- the reaction Mo(CO)6* → Mo(CO)5* + CO* on Mo(110) precovered with 4.6 CO per nm², 1.75 nm² cell: rev-vdW-DF2 (remark: the barrier may be too high, as the path starts above the reactants' lowest state) stretched Mo-C bond length in the TS geometry (bond breaking) 2.80 Å, modulus of the imaginary harmonic frequency of the transition structure on a rigid slab 80 cm-1, q<sub>Bader</sub>(ads) at the TS -2.68 e, ZPE difference between transition state and initial state 0.00 eV